At the harmonic transition-state theory on RPBE//rev-vdW-DF2 level, the reaction SiFCH3* → CH3* + SiF* on Si-terminated HfSi(210) (axes b < c < a) shows a lg(k$_{fwd}$/s⁻¹) at 200 °C of -1.1, a lg(k$_{fwd}$/s⁻¹) at 300 °C of 1.4, a lg(k$_{fwd}$/s⁻¹) at 400 °C of 3.1 and a 300 °C reverse rate constant per site at unit coverages, log10(k/s⁻¹) of 12.2.

According to ωB97M-V//r2SCAN+rVV10, AsH$_{3}$/GaN(10$\bar{1}$0), clean surface (intact molecule, surface coverage 1.01 nm^-2) (remark: not checked against measurements) has an adsorption energy E$_{ads}$ (negative = exothermic) of -0.86 eV.

At the r2SCAN+rVV10 level, a polar Pca2_1 Hf$_{0.5}$Zr$_{0.5}$O$_{2}$(001) slab between the (110) faces of two tungsten electrodes shorted together (8 cation planes thick, ordered alloy, bcc W strained to fit the film, abrupt single-domain model, polarization counted from cubic fluorite, with Al in place of all the outermost cations and 1/2 O removed for each outermost cation at its top interface) (remark: not checked against measurements; such voltages were far off in lab checks, mostly with the wrong sign) shows a top-minus-bottom electron barrier asymmetry at D = 0, expressed as a voltage of 0.26 V.

According to DFT (PBEsol), randomly placed Mg atoms on Al sites in Al (Fm-3m) (5.8 per 100 lattice sites) has a ρ of 2.71 g/cc and a volume change relative to the perfect crystal with the same number of lattice sites (uncertainty at least 0.5 percentage points) of 1.5 %.